DFT results

Task: estimate the transition-state theory on RPBE with PBEsol's prefactor result for a single Ru adatom at an A step (with a square microfacet), with Ge in every third site of its edge, of Ru(0001) (remark: the same calculation in r2SCAN+rVV10 missed its lab check on barriers; functionals disagree on its spin; the added element's arrangement is assumed).
Answer: periphery-diffusion hopping rate per path along the foot of the step at 25 °C 2.9e-11 s⁻¹, periphery-diffusion hopping rate per path along the foot of the step at 100 °C 1.3e-06 s⁻¹, periphery-diffusion hopping rate per path along the foot of the step at 250 °C 0.28 s⁻¹ and periphery-diffusion hopping rate per path along the foot of the step at 400 °C 250 s⁻¹

Q: What does transition-state theory on RPBE with r2SCAN+rVV10's prefactor give for a single Ni adatom at a close-packed step of Mo(110) (remark: the same calculation in r2SCAN+rVV10 missed its lab check on barriers)?
A: The periphery-diffusion hopping rate per path along the foot of the step at 25 °C is 150000 s⁻¹, the periphery-diffusion hopping rate per path along the foot of the step at 100 °C is 4.5e+06 s⁻¹, the periphery-diffusion hopping rate per path along the foot of the step at 250 °C is 2.3e+08 s⁻¹ and the periphery-diffusion hopping rate per path along the foot of the step at 400 °C is 2e+09 s⁻¹.

Q: What does transition-state theory on r2SCAN+rVV10 give for an isolated Al adatom at the A-type step (square microfacet) of Cu(111) (remark: this method missed its lab check on barriers)?
A: The periphery-diffusion hopping rate per path along the foot of the step at 25 °C is 9.3e+06 s⁻¹, the periphery-diffusion hopping rate per path along the foot of the step at 100 °C is 1.3e+08 s⁻¹, the periphery-diffusion hopping rate per path along the foot of the step at 250 °C is 2.8e+09 s⁻¹ and the periphery-diffusion hopping rate per path along the foot of the step at 400 °C is 1.5e+10 s⁻¹.

Q: What does transition-state theory on RPBE with PBEsol's prefactor give for an isolated Rh adatom at an Mn-alloyed A-type step edge on Rh(111) (Mn in alternate edge sites) (remark: the same calculation in r2SCAN+rVV10 missed its lab check on barriers; the adatom is metastable, as it's lower once it enters or rearranges the surface; the added element's arrangement is assumed)?
A: The periphery-diffusion hopping rate per path along the foot of the step at 25 °C is 1.5 s⁻¹, the periphery-diffusion hopping rate per path along the foot of the step at 100 °C is 500 s⁻¹, the periphery-diffusion hopping rate per path along the foot of the step at 250 °C is 390000 s⁻¹ and the periphery-diffusion hopping rate per path along the foot of the step at 400 °C is 1.6e+07 s⁻¹.

Task: estimate the transition-state theory on PBEsol with r2SCAN+rVV10's prefactor result for a single Cu adatom at a close-packed step of W(110) (remark: the same calculation in r2SCAN+rVV10 missed its lab check on barriers).
Answer: periphery-diffusion hopping rate per path along the foot of the step at 25 °C 930000 s⁻¹, periphery-diffusion hopping rate per path along the foot of the step at 100 °C 1.9e+07 s⁻¹, periphery-diffusion hopping rate per path along the foot of the step at 250 °C 5.7e+08 s⁻¹ and periphery-diffusion hopping rate per path along the foot of the step at 400 °C 3.8e+09 s⁻¹

Q: What does transition-state theory on r2SCAN+rVV10 give for a single Ir adatom at a B step (with a triangular microfacet), with Ta in every second site of its edge, of Ir(111) (remark: this method missed its lab check on barriers; the added element's arrangement is assumed)?
A: The periphery-diffusion hopping rate per path along the foot of the step at 25 °C is 7.2e-08 s⁻¹, the periphery-diffusion hopping rate per path along the foot of the step at 100 °C is 0.00055 s⁻¹, the periphery-diffusion hopping rate per path along the foot of the step at 250 °C is 15 s⁻¹ and the periphery-diffusion hopping rate per path along the foot of the step at 400 °C is 4200 s⁻¹.

Task: estimate the transition-state theory on RPBE result for a single Cu adatom at an A step (with a square microfacet) of Co(0001) (remark: the same calculation in r2SCAN+rVV10 missed its lab check on barriers).
Answer: periphery-diffusion hopping rate per path along the foot of the step at 25 °C 1.3e+08 s⁻¹, periphery-diffusion hopping rate per path along the foot of the step at 100 °C 1e+09 s⁻¹, periphery-diffusion hopping rate per path along the foot of the step at 250 °C 1e+10 s⁻¹ and periphery-diffusion hopping rate per path along the foot of the step at 400 °C 3.8e+10 s⁻¹

Task: estimate the transition-state theory on RPBE with r2SCAN+rVV10's prefactor result for an isolated Al adatom at an Ge-alloyed A-type step edge on Al(111) (Ge in alternate edge sites) (remark: the same calculation in r2SCAN+rVV10 missed its lab check on barriers; the adatom is metastable, as it's lower once it enters or rearranges the surface; the added element's arrangement is assumed).
Answer: periphery-diffusion hopping rate per path along the foot of the step at 25 °C 4.8e+06 s⁻¹, periphery-diffusion hopping rate per path along the foot of the step at 100 °C 8.1e+07 s⁻¹, periphery-diffusion hopping rate per path along the foot of the step at 250 °C 2e+09 s⁻¹ and periphery-diffusion hopping rate per path along the foot of the step at 400 °C 1.2e+10 s⁻¹